| Crystal | Symmetry | Functional | Real permittivity ε′ at 633 nm | Im(ε) at 633 nm |
|---|---|---|---|---|
| Ca2Rh4Sn3Ge | P-4m2 | r2SCAN meta-GGA | -7.7 | 11 |
| CaNiPtSi2 | No. 119 | r2SCAN meta-GGA | -4.9 | 8.6 |
| Rh5Ir7 | No. 12 | r2SCAN meta-GGA | -32 | 34 |
| La4Si2Sb | I-42d | r2SCAN meta-GGA | 5.3 | 13 |
| MoGa5 | R-3c | r2SCAN meta-GGA | 13 | 26 |
| La3Te2S | No. 12 | r2SCAN+rVV10 | 0.18 | 2.9 |
| GdNiSi2 | No. 63 | r2SCAN meta-GGA | 3.1 | 18 |
| SrLaIn | No. 156 | r2SCAN meta-GGA | -2.9 | 15 |
| V6Mo | No. 148 | r2SCAN meta-GGA | 1.9 | 25 |
| ThInH | Cmcm | r2SCAN meta-GGA | -0.17 | 20 |
| Rh2CrGa | I4/mmm | r2SCAN meta-GGA | 0.43 | 36 |
| IrCu2Zn5 | No. 139 | r2SCAN meta-GGA | -11 | 15 |
| NbFeP | No. 62 | r2SCAN meta-GGA | 6.9 | 31 |
| MgNiRuGe | No. 216 | r2SCAN meta-GGA | 0.16 | 19 |
| AgZn2GaSe4 | No. 6 | r2SCAN meta-GGA | 7.9 | 0.83 |
| ZrPd2Au6 | C2/m | r2SCAN meta-GGA | 2.5 | 21 |
| Hf4AuSiC2 | P-6m2 | r2SCAN meta-GGA | 2.3 | 13 |
| MgNi4Al8 | No. 139 | r2SCAN meta-GGA | -0.59 | 17 |
| LaNiCuAs2 | No. 119 | r2SCAN meta-GGA | 2.1 | 12 |
| HfGaSn | No. 63 | r2SCAN meta-GGA | 6.7 | 30 |
| Ba2Zn6In | No. 164 | r2SCAN meta-GGA | -13 | 19 |
| MgRh2Cu | No. 123 | r2SCAN meta-GGA | -7.7 | 14 |
| HfPd6In5 | Cmmm | r2SCAN meta-GGA | -3.2 | 16 |
| ZrFeCoP2 | No. 119 | r2SCAN meta-GGA | 1.1 | 15 |
| TiPd6Te | No. 123 | r2SCAN meta-GGA | 0.52 | 31 |
| La2ZrTiIr2 | Ibam | r2SCAN meta-GGA | 1.3 | 16 |
| MgRh3Ga2 | P6/mmm | r2SCAN meta-GGA | -9.8 | 15 |
| LaY2Cu4Ge4 | No. 71 | r2SCAN meta-GGA | 8.8 | 17 |
| Zr6Ge2Si | No. 189 | r2SCAN meta-GGA | -4.0 | 23 |
| ScVRh4Ga2 | No. 123 | r2SCAN meta-GGA | 4.1 | 22 |
| LaNiRhSi2 | No. 119 | r2SCAN meta-GGA | 2.9 | 12 |
| Zr3Ti3Ge2Si | P-62m | r2SCAN meta-GGA | -3.3 | 20 |